Compound & Space group & System & Theory & Result \\
\hline
PtRb$_{2}$As$_{2}$ & C2/c & Pt$_{\mathrm{i}}^{0}$ defect, calculated in a cell of 30 atoms & HSE06 hybrid DFT & maximum change in position of a host atom 0.446 Å \\
Ga$_{2}$InPtLa & P4/nmm & - & r2SCAN+D3(BJ) & average DOS within approximately ±0.2 eV of the Fermi level 0.402 states/eV per atom \\
Ir$_{2}$Sc$_{3}$Mg & - & (110)-cut slab, thickness: approx. 9 Å, indexing: ordered cell & HSE06 hybrid DFT & computed bandgap 0.00 eV \\
NiCo$_{2}$TiSi$_{2}$ & P2$_{1}$/m & Co$_{\mathrm{Ni}}^{0}$ defect, vs. pure elements, 24 atoms/cell & PET-OMat-S (machine-learned potential) & defect formation energy 0.06 eV \\
Ga$_{3}$Au$_{4}$La$_{2}$Si & P-4m2 & La$_{\mathrm{Ga}}^{0}$ defect (4-fold site), calculated in a cell of 30 atoms & r2SCAN meta-GGA & mean outward NN displacement Δr around the defect 0.277 Å; maximum change in position of a host atom 0.278 Å \\
ordered Mg$_{0.2}$Zn$_{0.8}$Te & I-4m2 & Se$_{\mathrm{Te}}$ defect (site 1 of 3), substituted fraction x = 1/25 & HSE06 hybrid DFT & computed largest gap near E$_{F}$ 2.264 eV; computed energy gap between occupied and unoccupied states 2.264 eV \\
CuGeP$_{2}$ & I-42d & (110) facet, 5.6 Å thin film & DFT (PBEsol) & specific surface energy 1.00 J/m2 \\
AlNb$_{4}$C$_{2}$As & P-6m2 & - & SevenNet-0 (machine-learned potential) & incompressibility 171 GPa \\
Ca2PtAl3 & R-3m & Mg substituting for Ca, 12.5% Mg & r2SCAN meta-GGA & unit-cell edge length a 5.495 Å; lattice parameter c 13.32 Å; average bond length at the dopant site (16 nearest neighbors) 3.223 Å; per-atom volume change ΔV/V$_{0}$ -1.732 % \\
Al$_{2}$Ga$_{4}$PAs$_{5}$ & Pm & Va$_{\mathrm{Ga}}^{0}$ defect (site 2 of 4), calculated in a cell of 24 atoms & DFT (PBEsol) & mean outward NN displacement Δr around the defect -0.337 Å; maximum change in position of a host atom 0.599 Å \\
Zn$_{2}$Ni$_{3}$Mn & P-3m1 & Pd$_{\mathrm{Ni}}$ defect (next to 1 Mn and 7 Zn), substituted fraction x = 1/18 & DFT (PBEsol) & average DOS within approximately ±0.4 eV of the Fermi level 0.550 states/eV per atom; spin polarisation near the Fermi level -18.31 %; total spin magnetic moment of the cell 26.31 Bohr magnetons; largest local magnetic moment (spin contribution) 3.281 Bohr magnetons \\
Ti$_{3}$Zr$_{3}$Ge$_{2}$Si & P31m & Sb$_{\mathrm{Ge}}$ defect, substituted fraction x = 1/12 & r2SCAN meta-GGA & unit-cell edge length a 7.058 Å; lattice parameter c 3.772 Å; average bond length at the dopant site (9 nearest neighbors) 2.879 Å; per-atom volume change ΔV/V$_{0}$ 0.757 % \\